- Au-Sn compound AuSn (space group P63/mmc, no. 194), NiAs-type structure, in shear on (0001) along [2-1-10], other stresses relaxed: r2SCAN (remark: this method missed its lab check; in r2SCAN an instability sets in before the peak) theoretical strength in shear τth (first local maximum of the Cauchy stress) 3.90 GPa, ratio of ideal shear strength to shear modulus 0.141
- beryllium telluride (BeTe) (space group F-43m, no. 216), in shear on (111) along [1-10], other stresses relaxed: HSE06 on r²SCAN geometries (remark: the same calculation in r2SCAN missed its lab check) τ_ideal (est. at r2SCAN γ_peak) 8.12 GPa
- Ti-Al compound TiAl (space group P4/mmm, no. 123), L10 structure, in shear on (111) along [1-10], other stresses relaxed: r2SCAN (remark: this method missed its lab check; run without spin, though a magnetic state lies lower at the highest stress) theoretical strength in shear τth (first local maximum of the Cauchy stress) 8.32 GPa, ratio of ideal shear strength to shear modulus 0.134
- Sn (space group I41/amd, no. 141), white-tin-type structure, in shear on (110) along [001], other stresses relaxed: r2SCAN (remark: this method missed its lab check; in r2SCAN an instability sets in before the peak) theoretical strength in shear τth (first local maximum of the Cauchy stress) 2.33 GPa, ratio of ideal shear strength to shear modulus 0.086
- Cu-Sn compound Cu3Sn (space group Pmmn, no. 59), D0a structure, axes b < c < a, in shear on (001) along [010], other stresses relaxed: r2SCAN (remark: this method missed its lab check) theoretical strength in shear τth (first local maximum of the Cauchy stress) 5.54 GPa, ratio of ideal shear strength to shear modulus 0.096
- tin oxide (SnO2) (space group P42/mnm, no. 136), rutile-type structure, in shear on (010) along [001], other stresses relaxed: HSE06 on r²SCAN geometries (remark: the same calculation in r2SCAN missed its lab check; another distortion may set in much earlier) τ_ideal (est. at r2SCAN γ_peak) 23.3 GPa
- indium phosphide (InP) (space group F-43m, no. 216), periodically ordered alloy containing 1 Mg_In per 8 In lattice sites, neutral In7MgP8 cell of symmetry F-43m, in shear on (111) along [11-2], other stresses relaxed: HSE06 on r²SCAN geometries (remark: not checked against measurements; earlier instabilities weren't tested) τ_ideal (est. at r2SCAN γ_peak) 4.20 GPa
- SiC (space group P63mc, no. 186), 6H polytype, in shear on (10-10) along [-12-10], other stresses relaxed: RPBE (remark: the same calculation in r2SCAN missed its lab check) theoretical strength in shear τth (first local maximum of the Cauchy stress) 33.2 GPa